Computed values

Crystal & Symmetry & Case & Functional & Remark & Highest zone-center phonon frequency [cm-1] \\
\hline
ScCd$_3$AlO$_6$ (scandium cadmium aluminum oxide) & R3m, No. 160 & pressure: 12 GPa & DFT (PBEsol) & without LO-TO splitting & 747 \\